| compound | symmetry | case | theory | remark | change of the net moment by a vacancy [μB] |
|---|---|---|---|---|---|
| K16Cd8Te15 | P1 | neutral Cd vacancy | r2SCAN+rVV10 | - | 0.00 |
| double perovskite Sr2SmSbO6 | - | neutral O vacancy | DFT-r2SCAN | 4f moments left out | 0.00 |
| Sc2AgGa | Fm-3m | neutral Ga vacancy | DFT-r2SCAN | - | 0.00 |
| Sc18Hf4Zn41 | P3 | neutral Hf vacancy | DFT-r2SCAN | - | 0.00 |
| LaMnBi2 | P4/nmm | neutral Mn vacancy | DFT-r2SCAN | - | 3.37 |
| cubic trisilver phosphate | - | neutral O vacancy | DFT-r2SCAN | - | 0.00 |
| 1T-stannic sulfide | - | neutral S vacancy | HSE06+D3 | - | 0.00 |
| MoSeS | P3m1 | neutral Mo vacancy | r2SCAN+rVV10 | - | 0.55 |